DFT results

(001) iron(III) oxide surface [C2/m] / r2SCAN / E_surf: 0.72 J m-2; vs expt.: Fe2O3 (haematite, R-3c): mean surface energy = 1.357 J/m² (surface free energy in vacuo)
(001) TiNbN2 surface [P4/mmm] / r2SCAN / E_surf: 1.44 J m-2
(010) Cd15PdTe15 surface [Pc] / r2SCAN / E_surf: 0.25 J m-2
(11-20) Cs11TlBi4O12 surface [R3] / r2SCAN / E_surf: 0.23 J m-2
SnGe4Si5 [I-4], (213) surface / r2SCAN (remark: may be polar) / E_surf: 1.34 J m-2
(001) TiTaMo surface [I4mm] / r2SCAN / E_surf: 2.00 J m-2
(110) LiMgAu surface [F-43m] / r2SCAN / E_surf: 0.64 J m-2
Au2Ti5N4 [R-3m], (0001) surface / r2SCAN / E_surf: 1.00 J m-2